First-principles data

* monoclinic ZrO2 (P21/c), C on O's site next to Si on Zr's site, charge -2, on the O site with 4 Zr at 2.15 to 2.27 Å, atom: Zr with 6 O at 2.13 to 2.27 Å and 1 C at 2.25 Å, 2.3 Å from the defect: r²SCAN ΔSCF (remark: such values missed their lab check, which had only other elements) Zr 3d BE shift vs. pristine crystal -1.24 eV, Zr 3d BE shift due to initial-state effects, relative to the perfect lattice -0.92 eV, final-state contribution to the Zr 3d core-level shift relative to the perfect crystal -0.32 eV